## Pt-Pd-Au compound PtPd6Au (space group #123), nickel incorporated on the platinum sublattice, 1 in 4
HSE06 hybrid DFT results
density of states within about 0.4 eV of the Fermi level: 0.552 states/eV per atom
spin polarisation near the Fermi level: -59.02 %
net spin moment of the cell: 11.81 μB
largest spin moment on one atom: 1.492 μB

## Ir3Zn7 (space group C2/m)
MACE-MPA-0 (machine-learned potential) results
bulk modulus: 143 GPa

## Sc-Cd-Ag compound Sc8CdAg3 (space group #12)
r2SCAN meta-GGA results
density of states within about 0.4 eV of the Fermi level: 1.384 states/eV per atom
energy of mixing from Sc2Cd and Sc2Ag in the I4/mmm structure: 9.768 meV/atom

## Sc-Au-Al compound Sc3AuAl2 (space group #123), (110) slab, 4.8 Å film
PET-OMat-S (machine-learned potential) results
surface energy: 1.17 J/m²

## GeSb3 (space group R-3m)
DFT (PBEsol) results
calculated band gap: 0.00 eV

## SbAsSe4 (space group #8)
r2SCAN meta-GGA results
remark: doubtful: it includes the strain energy of another functional's geometry
energy of mixing from AsSe2 and SbSe2 in the C2/m structure: 7.196 meV/atom

## Hf2ZnSi (hafnium zinc silicide) (space group #2), lead incorporated on the silicon sublattice, 1 in 8
HSE06 hybrid DFT results
density of states within about 0.4 eV of the Fermi level: 0.415 states/eV per atom

## Cu2NiO3 (copper nickel oxide) (space group #59), (100) slab, 3.9 Å film
r2SCAN meta-GGA results
remark: not the ground state
mean distance to the nearest neighbour: 1.874 Å
distance between the film's outermost nuclei: 2.214 Å
shortest distance between two atoms: 1.834 Å

## V-Mo-Mn compound V6Mo2Mn (space group #12), (001) slab, 12.6 Å film
HSE06 hybrid DFT results
remark: doubtful: it includes the strain energy of another functional's geometry
surface energy: 3.22 J/m²

## SrAu6Si (strontium gold silicide) (space group #166)
r2SCAN+SOC results
formation energy: -0.33 eV per atom

## ZrTiSe4 (space group P2/m), Sn substituting for Se (next to 1 Ti and 2 Zr), 1 in 16
DFT-LDA results
density of states within about 0.4 eV of the Fermi level: 0.545 states/eV per atom

## Mg-Ga compound Mg2Ga (space group #189), aluminum incorporated on the magnesium sublattice (next to 6 Ga and 6 Mg), 1 in 24
r2SCAN meta-GGA results
substitution energy: 0.32 eV

## ScNiGe (scandium nickel germanide) (space group #62), (010) slab, 4.0 Å film
DFT (PBEsol) results
remark: doubtful
work function: 4.14 eV

## BeCdSe2 (beryllium cadmium selenide) (space group #33), antimony incorporated on the selenium sublattice (site 1 of 2), 1 in 16
PET-OMat-S (machine-learned potential) results
substitution energy: 2.39 eV

## ordered Na0.5Li0.5NbSe2 (10-10) (space group #164), 12.1 Å film
SOGGA results
work function: 4.28 eV

## Ta5Mo4Fe (space group P4/mmm), neutral Fe vacancy, 40-atom cell, from the pure elements
DFT (PBEsol) results
formation energy: 2.37 eV

## Fr2SnI4 (space group I4/mmm), (100) surface, 9.2 Å film
MS0 results
remark: doubtful: it includes the strain energy of another functional's geometry
surface energy: 0.09 J/m²

## Ti3B3N (001) (space group #63), 7.5 Å film
r2SCAN meta-GGA results
mean distance to the nearest neighbour: 1.932 Å
distance between the film's outermost nuclei: 6.153 Å
shortest distance between two atoms: 1.707 Å

## Sc2BiS (scandium bismuth sulfide) (space group #166)
r2SCAN meta-GGA results
lattice constant a: 3.903 Å
lattice constant c: 19.97 Å

## PdSnS4 (space group C2/m)
sX-LDA results
calculated widest gap near the Fermi level: 0.682 eV
calculated gap between filled and empty levels: 0.682 eV

## ZrCoGe (zirconium cobalt germanide) (space group #62), (001) slab, 10.7 Å film
r2SCAN meta-GGA results
surface energy: 2.53 J/m²

## In2Ga4Te5Se, iodine incorporated on the tellurium sublattice (site 3 of 5) in a sheet, 1 in 15
r2SCAN+D4 results
remark: doubtful
work function: 3.56 eV

## ordered Hg0.6Zn0.4Te (100) (space group #44), 4.5 Å film
HSE12 results
calculated band gap: 2.61 eV

## Rb2FeSe2O6 (space group R-3m), Ag substituting for Fe, 1 in 4
r2SCAN meta-GGA results
net spin moment of the cell: 13 μB
largest spin moment on one atom: 3.792 μB